Calculations on Li4SrSe2I2 [P4/mmm] with MACE-MPA-0 (machine-learned potential) (remark: without LO-TO splitting) yield a highest phonon wavenumber at q = 0 (without LO–TO splitting) of 403 cm-1.